Calculated properties

When SnPbSi (#8) is calculated with PET-MAD-S 1.6 (machine-learned potential), the lowest zone-center optical phonon frequency (negative if imaginary) is 33.17 1/cm. We ran vdW-DF on Ti2W2CoCu3 (#107) and found that its electronic density of states near the Fermi level (within about 0.2 eV) is 0.933 states/eV per atom.